First-principles data

| crystal | symmetry | system | theory | remark | binding energy of the lowest-energy configuration found (positive = attractive) [eV] |
|---|---|---|---|---|---|
| Cu | Fm-3m | Ag-N pair (Ag on Cu's site and interstitial N), 108-site supercell | RPBE on rescaled r2SCAN geometries | not checked against measurements | 0.076 |